{"compound": "excess Ru atom dissolved in porous OSG (SiCOH) at two methyl groups per three Si", "system": "charge state +1, averaged over cells", "method": "r2SCAN", "remark": "not checked against measurements; the glass is a bond-switching model; a saddle is unconfirmed", "migration barrier over 10 Å from the lowest-energy site [eV]": 0.90}
{"compound": "an extra Sr atom in organosilicate glass (SiCOH) with one methyl group to each Si", "system": "charge +2, mean over cells", "method": "HSE06 on r²SCAN geometries", "remark": "not checked against measurements; the glass is a bond-switching model; a saddle is unconfirmed", "migration barrier over 10 Å from the lowest-energy site [eV]": 1.61}
{"compound": "Mo_i in amorphous Ta₂O₅", "system": "charge state 0, averaged over cells", "method": "HSE06 on r²SCAN geometries", "remark": "not checked against measurements; a learned potential made the glass; charge or spin leaves the guest in some cells; a saddle is unconfirmed; an electronic state is unsure", "migration barrier over 10 Å from the lowest-energy site [eV]": 2.10}
{"compound": "an extra Mo atom in amorphous Si2N2O", "system": "charge +1, mean over cells", "method": "DD-PBE0 on r²SCAN geometries", "remark": "not checked against measurements; a learned potential made the glass; the guest binds to a flaw of the glass in some cells; an electronic state is unsure", "migration barrier over 10 Å from the lowest-energy site [eV]": 3.17}
{"compound": "Mg_i in amorphous Ta₂O₅", "system": "charge state +2, averaged over cells", "method": "HSE06 on r²SCAN geometries", "remark": "not checked against measurements; a learned potential made the glass", "migration barrier over 10 Å from the lowest-energy site [eV]": 1.75}
{"compound": "single Na impurity atom in fluorosilicate glass (FSG) (SiOF) with 7% F", "system": "charge state +1, averaged over cells", "method": "r2SCAN", "remark": "not checked against measurements; the glass is a bond-switching model", "migration barrier over 10 Å from the lowest-energy site [eV]": 0.47}
{"compound": "excess Zn atom dissolved in porous OSG (SiCOH) at two methyl groups per three Si", "system": "charge state 0, averaged over cells", "method": "DD-PBE0 on r²SCAN geometries", "remark": "not checked against measurements; the glass is a bond-switching model", "migration barrier over 10 Å from the lowest-energy site [eV]": 0.04}
{"compound": "one additional Cu atom in an amorphous SiO₂ network carrying one OH group per six Si atoms", "system": "charge state 0, averaged over cells", "method": "DD-PBE0 on r²SCAN geometries", "remark": "not checked against measurements; the glass is a bond-switching model; a lower path may be missing", "migration barrier over 10 Å from the lowest-energy site [eV]": 1.95}
{"compound": "an extra Co atom in amorphous CaMgSi2O6", "system": "charge +2, mean over cells", "method": "PBEsol on r²SCAN geometries", "remark": "not checked against measurements; a learned potential made the glass", "migration barrier over 10 Å from the lowest-energy site [eV]": 1.99}
{"compound": "interstitial Ga atom in borosilicate glass with a B:Si ratio of 4:15", "system": "charge state +1, averaged over cells", "method": "r²SCAN+rVV10 on r²SCAN geometries", "remark": "not checked against measurements; the glass is a bond-switching model; a lower path may be missing", "migration barrier over 10 Å from the lowest-energy site [eV]": 0.64}
{"compound": "Ga_i in amorphous Si₃N₄", "system": "charge state +1, averaged over cells", "method": "r²SCAN+rVV10 on r²SCAN geometries", "remark": "not checked against measurements; a learned potential made the glass; an electronic state is unsure; the guest binds to a flaw of the glass in some cells; a lower path may be missing", "migration barrier over 10 Å from the lowest-energy site [eV]": 4.63}
{"compound": "interstitial Ge solute atom in hydrogenated amorphous silicon carbonitride SiCN:H (39% H)", "system": "charge state 0, averaged over cells", "method": "PBEsol on r²SCAN geometries", "remark": "not checked against measurements; the glass is a bond-switching model; a lower path may be missing", "migration barrier over 10 Å from the lowest-energy site [eV]": 2.60}
{"compound": "an extra Sc atom in amorphous Al2O3", "system": "charge +3, mean over cells", "method": "r2SCAN", "remark": "not checked against measurements; a learned potential made the glass; a lower path may be missing", "migration barrier over 10 Å from the lowest-energy site [eV]": 3.98}
{"compound": "extra Ru atom in organosilicate glass (SiCOH) with CH₂ as a quarter of its bridges", "system": "charge state 0, averaged over cells", "method": "r2SCAN", "remark": "not checked against measurements; the glass is a bond-switching model", "migration barrier over 10 Å from the lowest-energy site [eV]": 1.81}
{"compound": "K_i in amorphous Si₄O₅N₂", "system": "charge state +1, averaged over cells", "method": "DD-PBE0 on r²SCAN geometries", "remark": "not checked against measurements; a learned potential made the glass", "migration barrier over 10 Å from the lowest-energy site [eV]": 1.90}
{"compound": "K_i in a-SiOCN:H (11% H)", "system": "charge state +1, averaged over cells", "method": "PBEsol on r²SCAN geometries", "remark": "not checked against measurements; the glass is a bond-switching model", "migration barrier over 10 Å from the lowest-energy site [eV]": 1.02}